PBEsol run on HfTi3O8 (Cm), -1% biaxial strain in the (100) plane finished: me* = 1.01 m0